Calculated properties

AuAg₂Te₂ (space group C2/m), +1.2% (010) biaxial strain by PBEsol -> d_max from Au to its first coordination shell 2.909 Å, strain perpendicular to the (010) plane -0.993 %
AuAg₂Sn₄ (space group C2/m), +1.5% (001) biaxial strain by r2SCAN -> d_max from Au to its first coordination shell 3.014 Å, strain perpendicular to the (001) plane -1.508 %